DFT results

- the gas-phase reaction Fe(CO)4(PF3) → Fe(CO)3(PF3) + CO: PBE0-D3(BJ) interatomic distance from iron to the carbon atom of the leaving ligand in the reactant 1.790 Å, total Wiberg-Mayer bond order to the leaving ligand 0.78, relaxed force constant of the bond that breaks 303 N/m, sum of Bader atomic charges over the leaving ligand in the reactant -0.13 e, electronic dissociation energy with fragments kept at their geometries in the reactant 245 kJ/mol
- gas-phase reaction Fe(CO)4(OH2) → Fe(CO)3(OH2) + CO: PBE0-D3(BJ) interatomic distance from iron to the carbon atom of the leaving ligand in the reactant 1.796 Å, total Wiberg-Mayer bond order to the leaving ligand 0.79, relaxed force constant of the bond that breaks 263 N/m, sum of Bader atomic charges over the leaving ligand in the reactant -0.23 e, electronic dissociation energy with fragments kept at their geometries in the reactant 206 kJ/mol
- gas-phase reaction FeCp(SiH3)(CO)2 → FeCp(SiH3)(CO) + CO: PBE0-D3(BJ) interatomic distance from iron to the carbon atom of the leaving ligand in the reactant 1.738 Å, total Wiberg-Mayer bond order to the leaving ligand 0.96, relaxed force constant of the bond that breaks 360 N/m, sum of Bader atomic charges over the leaving ligand in the reactant -0.21 e, electronic dissociation energy with fragments kept at their geometries in the reactant 221 kJ/mol
- the gas-phase reaction Fe(vtms)(CO)4 → Fe(vtms)(CO)3 + CO, vtms: vinyltrimethylsilane: PBE0-D3(BJ) interatomic distance from iron to the carbon atom of the leaving ligand in the reactant 1.794 Å, total Wiberg-Mayer bond order to the leaving ligand 0.75, relaxed force constant of the bond that breaks 272 N/m, sum of Bader atomic charges over the leaving ligand in the reactant -0.12 e, electronic dissociation energy with fragments kept at their geometries in the reactant 187 kJ/mol